First-principles data

orthorhombic HfSrBaS4 in Cmmm, no. 65, +1% isotropic strain within the (001) plane / hybrid DFT (HSE06) / theoretical electronic band gap 1.56 eV
monoclinic SnTa2ZrSe8 in P2/m, no. 10, [010] axis strained uniaxially by +1% / r2SCAN+rVV10 / unit cell dimension a 8.928 Å / b-axis length 3.695 Å / c 9.054 Å / volumetric mass density 6.707 g/cc / mean nearest-neighbour distance 2.610 Å / minimum distance from Zr to its nearest neighbors 2.680 Å
monoclinic NiPdGe2 in P21/m, no. 11, [001] axis strained uniaxially by -2.4% / PET-MAD-S 1.6 (machine-learned potential) / E_strained − E_unstrained 2.960 meV atom⁻¹ / σ (uniaxial, tension positive) -2.580 GPa
Sr2CdPBi in P4/mmm / PET-MAD-S 1.6 (machine-learned potential) / formation energy per atom -0.78 eV atom⁻¹